Compound & System & Method & Remark & Result \\
\hline
SiH(CH$_{3}$)$_{3}$* → Si(CH$_{3}$)$_{3}$* + H* on Mo(110) precovered with 10.7 F/nm² & 1.12 nm² cell & harmonic transition-state theory on RPBE//rev-vdW-DF2 & the layer rearranges into a higher form than its reference, and a lower one may exist; the layer has a lower arrangement that the search missed; may be too fast, as any rise to the separated fragments isn't counted & log10 of the forward rate constant in s⁻¹ (200 °C) 7.8; log10 of the forward rate constant in s⁻¹ (300 °C) 8.5; log10 of the forward rate constant in s⁻¹ (400 °C) 9.1 \\
reaction Rh(acac)(cod)* → Rh(cyclo[CH2CH2CHCHCH2CHCHCH])(acac)* + H* on Rh(211) precovered with 5.6 CH3 per nm² & 1.78 nm² cell, acac: acetylacetonate, cod: 1,5-cyclooctadiene & harmonic transition-state theory on r2SCAN+rVV10//rev-vdW-DF2 & the same calculation in rev-vdW-DF2 missed its lab check on clean surfaces' barriers; the slab's lower magnetic state isn't used; may be too fast, as any rise to the separated fragments isn't counted & log10 of the forward rate constant in s⁻¹ (200 °C) 2.1; log10 of the forward rate constant in s⁻¹ (300 °C) 3.9; log10 of the forward rate constant in s⁻¹ (400 °C) 5.1; log10 of the reaction probability per collision from the gas (300 °C, if the layer doesn't block it) -1.5 \\
transfer of C$_{6}$H$_{6}$ from adsorbed W(C$_{6}$H$_{6}$) to the W(110) surface, leaving a W adatom & - & harmonic transition-state theory on r2SCAN+rVV10//rev-vdW-DF2 & the same calculation in rev-vdW-DF2 missed its lab check on barriers; an adsorbate's ring lies on the surface, and has nearly left its metal & log10 of the forward rate constant in s⁻¹ (200 °C) 6.9; log10 of the forward rate constant in s⁻¹ (300 °C) 8.0; log10 of the forward rate constant in s⁻¹ (400 °C) 8.8 \\
elementary step SiH$_{3}$N(CH$_{3}$)$_{2}$* → SiH$_{2}$N(CH$_{3}$)$_{2}$* + H* on the Si termination of tetragonal WSi$_{2}$(112) at 14.5 nm⁻² F precoverage & 1.24 nm² cell & harmonic transition-state theory on RPBE//rev-vdW-DF2 & the surface itself rearranges; the layer rearranges into a higher form than its reference, and a lower one may exist; the layer has a lower arrangement that the search missed; may include a further rebuilding of the surface; may be too fast, as any rise to the separated fragments isn't counted; the reactant is unbound in this method, so this means little & log10 of the forward rate constant in s⁻¹ (200 °C) 0.8; log10 of the forward rate constant in s⁻¹ (300 °C) 2.9; log10 of the forward rate constant in s⁻¹ (400 °C) 4.4 \\
elementary step CH$_{3}$NC(CH$_{2}$)N* → CH$_{3}$NC(CH)N* + H* on the Al/Cu-terminated θ-CuAl$_{2}$(101) surface & - & harmonic transition-state theory on RPBE//rev-vdW-DF2 & - & log10 of the forward rate constant in s⁻¹ (200 °C) 3.4; log10 of the forward rate constant in s⁻¹ (300 °C) 5.2; log10 of the forward rate constant in s⁻¹ (400 °C) 6.4; log10 of the backward rate constant in s⁻¹ (300 °C, per site at unit coverages) 3.1 \\
reaction Zr(CH3O)* + H* → Zr* + CH3OH* on Al-terminated D023-ZrAl3(110) & - & harmonic transition-state theory on r2SCAN+rVV10//rev-vdW-DF2 & the same calculation in rev-vdW-DF2 missed its lab check on barriers; the saddle is only one stage's, and another may be higher; DFT didn't follow the whole path & log10 of the forward rate constant in s⁻¹ (200 °C, per site at unit coverages) -12.7; log10 of the forward rate constant in s⁻¹ (300 °C, per site at unit coverages) -8.3; log10 of the forward rate constant in s⁻¹ (400 °C, per site at unit coverages) -5.3; log10 of the backward rate constant in s⁻¹ (300 °C, per site at unit coverages) 9.1 \\
the reaction CH3OH* → CH3* + OH* on Ru(0001) precovered with 1.3 cod per nm² & 1.59 nm² cell, cod: 1,5-cyclooctadiene & harmonic transition-state theory on optB88-vdW//rev-vdW-DF2 & the same calculation in rev-vdW-DF2 missed its lab check on clean surfaces' barriers & log10 of the forward rate constant in s⁻¹ (200 °C) -2.0; log10 of the forward rate constant in s⁻¹ (300 °C) 0.7; log10 of the forward rate constant in s⁻¹ (400 °C) 2.7; log10 of the backward rate constant in s⁻¹ (300 °C, per site at unit coverages) -4.5; log10 of the reaction probability per collision from the gas (300 °C, if the layer doesn't block it) -9.9 \\
the reaction Si3H8* → SiH3SiH2* + SiH3* on Ni/Si-terminated NiSi(111) precovered with 1.9 dmap per nm² & 1.54 nm² cell, dmap: 1-dimethylamino-2-propoxide & harmonic transition-state theory on RPBE//rev-vdW-DF2 & an adsorbed state may be short-lived; it may split as it lands; the layer has a lower arrangement that the search missed; getting through the layer probably has a higher barrier; only an estimate, as no saddle converged; the reactant is unbound in this method, so this means little & log10 of the forward rate constant in s⁻¹ (200 °C) -5.4; log10 of the forward rate constant in s⁻¹ (300 °C) -2.6; log10 of the forward rate constant in s⁻¹ (400 °C) -0.7 \\
reaction MoF* → Mo* + F* on Si-terminated Mo$_{3}$Si(110) precovered with 14.8 Si per nm² & 1.35 nm² cell & harmonic transition-state theory on rev-vdW-DF2 & this method missed its lab check on clean surfaces' barriers; the surface itself rearranges; the layer has a lower arrangement that the search missed; the barrier may be too high, as the path starts above the reactants' lowest state; the saddle has no imaginary mode on a rigid slab; a lower path, on which other bonds change too, may exist & log10 of the forward rate constant in s⁻¹ (200 °C) 3.0; log10 of the forward rate constant in s⁻¹ (300 °C) 4.6; log10 of the forward rate constant in s⁻¹ (400 °C) 5.7 \\
reaction Zr(N(CH3)2)3(Cp)* + H* → Zr(N(CH3)2)3* + CpH* on Si-terminated ZrSi2(021) (axes c < a < b) & - & harmonic transition-state theory on rev-vdW-DF2 & this method missed its lab check on barriers; a much lower path may exist; only an estimate, as no saddle converged & log10 of the forward rate constant in s⁻¹ (200 °C, per site at unit coverages) -4.9; log10 of the forward rate constant in s⁻¹ (300 °C, per site at unit coverages) -1.4; log10 of the forward rate constant in s⁻¹ (400 °C, per site at unit coverages) 1.0; log10 of the backward rate constant in s⁻¹ (300 °C, per site at unit coverages) -4.9 \\
reaction HF* → F* + H* on Si-terminated tetragonal MoSi$_{2}$(112) precovered with 9.7 F per nm² & 1.24 nm² cell & harmonic transition-state theory on rev-vdW-DF2 & this method missed its lab check on clean surfaces' barriers; the surface itself rearranges; may include a further rebuilding of the surface & log10 of the forward rate constant in s⁻¹ (200 °C) 6.6; log10 of the forward rate constant in s⁻¹ (300 °C) 7.5; log10 of the forward rate constant in s⁻¹ (400 °C) 8.2; log10 of the backward rate constant in s⁻¹ (300 °C, per site at unit coverages) 2.2; log10 of the reaction probability per collision from the gas (300 °C, if the layer doesn't block it) -4.6 \\
reaction Al(acac)(CH3)* → Al(acac)* + CH3* on Al/Cu-terminated η2-CuAl(001) (axes b < c < a) & acac: acetylacetonate & harmonic transition-state theory on r2SCAN+rVV10//rev-vdW-DF2 & the same calculation in rev-vdW-DF2 missed its lab check on barriers; the barrier may be too low, as DFT didn't follow the whole path; a much lower path may exist & log10 of the forward rate constant in s⁻¹ (200 °C) -5.9; log10 of the forward rate constant in s⁻¹ (300 °C) -2.5; log10 of the forward rate constant in s⁻¹ (400 °C) -0.1; log10 of the backward rate constant in s⁻¹ (300 °C, per site at unit coverages) 4.5 \\